DFT results

HfF4 in P42/m, at 300 K by DFT-r2SCAN -> frequency below which heat is carried in 100 nm grains (50%) 72 cm-1, frequency below which heat is carried in 100 nm grains (90%) 155 cm-1
Sr2Ba2P2O in I4/mmm, at T = 300 K by r2SCAN+rVV10 -> frequency below which heat is carried in 100 nm grains (50%) 62 cm-1, frequency below which heat is carried in 100 nm grains (90%) 270 cm-1
CdBa2S3 in Pnma, at T = 300 K by r2SCAN+rVV10 -> frequency below which heat is carried in 100 nm grains (50%) 48 cm-1, frequency below which heat is carried in 100 nm grains (90%) 103 cm-1
PaOI2 in R3m, at T = 600 K by r2SCAN+rVV10 -> frequency below which heat is carried in 100 nm grains (50%) 60 cm-1, frequency below which heat is carried in 100 nm grains (90%) 125 cm-1
Rb4SiTe4 in P42/nmc, at 300 K by r2SCAN+rVV10 -> frequency below which heat is carried in 100 nm grains (50%) 24 cm-1, frequency below which heat is carried in 100 nm grains (90%) 54 cm-1
BeZnTe2 in I-42d, at T = 600 K by r2SCAN+rVV10 -> frequency below which heat is carried in 100 nm grains (50%) 55 cm-1, frequency below which heat is carried in 100 nm grains (90%) 115 cm-1
SnIn2ZnO6 in R3, at T = 300 K by DFT-r2SCAN -> frequency below which heat is carried in 100 nm grains (50%) 75 cm-1, frequency below which heat is carried in 100 nm grains (90%) 183 cm-1
MnCaGe in P4/nmm, at T = 600 K by DFT-r2SCAN -> frequency below which heat is carried in 100 nm grains (50%) 86 cm-1, frequency below which heat is carried in 100 nm grains (90%) 177 cm-1
In2CrVO6 in R3, at 600 K by r2SCAN+U -> frequency below which heat is carried in 100 nm grains (50%) 83 cm-1, frequency below which heat is carried in 100 nm grains (90%) 245 cm-1
ZnNa2Br4 in Pnma, at T = 300 K by r2SCAN+rVV10 -> frequency below which heat is carried in 100 nm grains (50%) 27 cm-1, frequency below which heat is carried in 100 nm grains (90%) 73 cm-1
Ca2MgF6 in P42/mnm, at 300 K by DFT-r2SCAN -> frequency below which heat is carried in 100 nm grains (50%) 93 cm-1, frequency below which heat is carried in 100 nm grains (90%) 268 cm-1
SrSe2O5 (strontium diselenite) in P-1, at T = 600 K by DFT-r2SCAN -> frequency below which heat is carried in 100 nm grains (50%) 37 cm-1, frequency below which heat is carried in 100 nm grains (90%) 165 cm-1
MgCa2TeO6 in P21/c, at T = 300 K by DFT-r2SCAN -> frequency below which heat is carried in 100 nm grains (50%) 92 cm-1, frequency below which heat is carried in 100 nm grains (90%) 222 cm-1
PtBa3Se2 in Immm, at T = 300 K by r2SCAN+rVV10 -> frequency below which heat is carried in 100 nm grains (50%) 49 cm-1, frequency below which heat is carried in 100 nm grains (90%) 97 cm-1
iridarsenite (iridium diarsenide), at T = 600 K by DFT-r2SCAN -> frequency below which heat is carried in 100 nm grains (50%) 91 cm-1, frequency below which heat is carried in 100 nm grains (90%) 161 cm-1
Ca2NH in Fd-3m, at 300 K by DFT-r2SCAN -> frequency below which heat is carried in 100 nm grains (50%) 95 cm-1, frequency below which heat is carried in 100 nm grains (90%) 254 cm-1